{"formula": "Zr2HfGeO8", "sg": "I-4", "xc": "rSCAN", "remark": "doubtful: it includes the strain energy of another functional's geometry", "energy of mixing from ZrGeO4 and ZrHfO4 in the I41/a structure [meV/atom]": -12.32}